Ga3PAs2 (Cm), S substituting for As (site 1 of 4), 1 in 8; GGA-PBE (remark: doubtful: it includes the strain energy of another functional's geometry); substitutional energy: 0.3 eV